Calculated properties

With MACE-MPA-0 (machine-learned potential), we obtain for ZnPbPAs (P3m1) (fixed ZnSnPAs cell) an elastic modulus C44 of 9.31 GPa.

With PBE, we obtain for Al4SbAs3 (P-43m) (remark: without LO-TO splitting) a highest optical phonon frequency at Γ of 376 cm^-1.

With PBE, we obtain for GeSi7 (P-43m) (-2.4% biaxial strain parallel to (001)) (remark: without LO-TO splitting) a highest optical phonon frequency at Γ of 509 cm^-1.

With rVV10, we obtain for Pb2Sn2Se3Te3 (Cm) a calculated E_g of 0.0 eV.

With PBE+U, we obtain for V4AuO10 (C2/m) a magnetization M of 0.1 μ_B/atom.

With PBE, we obtain for CdHgSTe (Pmm2) an incompressibility of 42 GPa.

Calculations on a sheet of BiSbTe3 with PBE+D3(BJ) yield an electron affinity of 4.2 eV.

With PBEsol, we obtain for Zn2SSe (Cm) (+1% biaxial strain in the (100) plane) an effective mass of electrons of 0.13 m₀.